First-principles data

When V on Si's site with added H near the interface of nitrided SiO2 on the polar faces of 4H-SiC (3.1 Å into the 4H-SiC from interface 1, the Si face, (0001), of 4H-SiC against nitrided SiO2) is calculated with r2SCAN (remark: one site in one model; shallow levels aren't counted), the stable charge with the Fermi level at the VBM of 4H-SiC is 2 e and the stable charge with the Fermi level at the CBM of 4H-SiC is -2 e.